r2SCAN predicts that a (010)-oriented surface of IrYSi in Pnma, #62 (6.3 Å thick) has a surface energy per unit area of 1.87 J/m2.
PBEsol gives the (11-20) surface of PtNi2Si4 in R-3m (7.3 Å film) a surface energy per unit area of 1.76 J/m2.
PBEsol predicts that a (100)-oriented surface of AgRhMg₆ in I4/mmm, #139 (11.4 Å thick) has a surface energy per unit area of 1.00 J/m2.
PBEsol predicts that the (10-11) surface of Hf3N2 in R-3c (4.6 Å film) has a surface energy per unit area of 2.45 J/m2.
PET-MAD-S 1.6 (machine-learned potential) predicts that a (010)-oriented surface of PdIrLa₂ in Amm2, #38 (7.9 Å thick) has a surface energy per unit area of 1.06 J/m2.
OFR2 gives the (001) surface of Rh2Pt5 in C2/m (18.2 Å film) (remark: doubtful: it includes the strain energy of another functional's geometry) a surface energy per unit area of 2.32 J/m2.
PBEsol predicts that a (101)-oriented surface of B11 AgTi (13.5 Å thick) has a surface energy per unit area of 1.91 J/m2.
r2SCAN gives a (010)-oriented surface of MoTiV₂O₈ in Immm, #71 (9.8 Å thick) a surface energy per unit area of 0.77 J/m2.
GAM gives a (100)-oriented surface of Ga₅As₂Sb₃ in I-4m2, #119 (8.4 Å thick) (remark: doubtful: it includes the strain energy of another functional's geometry) a surface energy per unit area of 0.37 J/m2.
PBEsol gives a (10-10)-oriented surface of InCuLu in P-62m, #189 (12.6 Å thick) a surface energy per unit area of 1.57 J/m2.
r2SCAN predicts that a (11-20)-oriented surface of AlNiPdHf in P-6m2, #187 (4.1 Å thick) has a surface energy per unit area of 1.97 J/m2.
HSE06 gives the (11-20) surface of PdNiF6 in R-3 (9.8 Å film) a surface energy per unit area of 0.65 J/m2.
vdW-DF2 gives a (110)-oriented surface of Zn₃Ca₂Ge in Pmc2₁, #26 (7.6 Å thick) (remark: doubtful: it includes the strain energy of another functional's geometry) a surface energy per unit area of 0.79 J/m2.
PBEsol gives the (100) surface of YZnSbO in P4/nmm (6.1 Å film) a surface energy per unit area of 0.86 J/m2.
SevenNet-l3i5 (machine-learned potential) gives the (110) surface of Mn8Si in I4/mmm (20.8 Å film) a surface energy per unit area of 2.83 J/m2.
rigid-ion Morse (force field) predicts that a (001)-oriented surface of MgCa₂O₃ in Immm, #71 (14.6 Å thick) has a surface energy per unit area of 1.51 J/m2.
r²SCAN+rVV10 predicts that the (110) surface of NbNi2Al in P4/mmm (13.7 Å film) has a surface energy per unit area of 2.39 J/m2.
PBEsol predicts that a (100)-oriented surface of Pt₈Hf in I4/mmm, #139 (12.6 Å thick) has a surface energy per unit area of 2.47 J/m2.
HSE06 predicts that the (001) surface of BaPdIn in C2/m (22.8 Å film) (remark: doubtful: it includes the strain energy of another functional's geometry) has a surface energy per unit area of 0.41 J/m2.
HSE06 gives a (100)-oriented surface of BiF₃ (bismuth fluoride) in Pnma, #62 (16.3 Å thick) a surface energy per unit area of 0.44 J/m2.
PBEsol predicts that a (110)-oriented surface of Al₄CuCo₃ in P2/m, #10 (6.9 Å thick) has a surface energy per unit area of 1.98 J/m2.
vdW-DF predicts that the (101) surface of La5Cu4Zn in P4/mmm (3.5 Å film) (remark: doubtful: it includes the strain energy of another functional's geometry) has a surface energy per unit area of 1.26 J/m2.
r2SCAN predicts that a (100)-oriented surface of MgCs₂Br₄ in I4/mmm, #139 (8.0 Å thick) has a surface energy per unit area of 0.19 J/m2.
PET-OMat-S (machine-learned potential) gives a (010)-oriented surface of Y₆CSe₅ in C2/m, #12 (17.8 Å thick) a surface energy per unit area of 0.64 J/m2.